Calculated properties

At the LAK on r²SCAN geometries level, an In atom (neighbours O at 2.06, 2.07, 2.16, 2.22 and 2.25 Å; nearest metal In at 3.15 Å; 4.41 Å from the defect) at an O vacancy (charge +1; the missing O was bonded to 1 In, 1 Ga and 1 Zn; nearest metals Ga at 1.7 Å, Zn at 2.1 Å, In at 2.2 Å, Zn at 2.8 Å and Zn at 3.0 Å) in amorphous-phase InGaZnO$_{4}$ (remark: not checked against measurements; a learned potential made the glass; the isotropic part lacks core polarization; this form is never the stable one in HSE06) shows a ¹¹⁵In hyperfine tensor average (A$_{xx}$ + A$_{yy}$ + A$_{zz}$)/3 of 53.7 MHz, a principal hyperfine parameter A$_{ii}$ of ¹¹⁵In (smallest in magnitude) of 51.5 MHz, a principal hyperfine parameter A$_{ii}$ of ¹¹⁵In (second largest in magnitude) of 51.7 MHz and a ¹¹⁵In hyperfine coupling tensor principal component (largest in magnitude) of 57.9 MHz.